Simulation summary

With HISS, we obtain for fluorine at the site of an oxygen dangling bond backed by one Al near the a-Al2O3/ML WSe2 interface (1.2 Å into the amorphous Al2O3 from interface 2) (remark: one site in one model; shallow levels aren't counted; includes a wider rearrangement of the stack) a charge state of lowest formation energy for E_F from E_v to E_c of monolayer WSe2 of 0.00 e.